Simulation summary

Ag2LiCl2Br (P3m1), +3% biaxial strain in the (0001) plane by GGA-PBEsol → volume per atom 20 Å^3/atom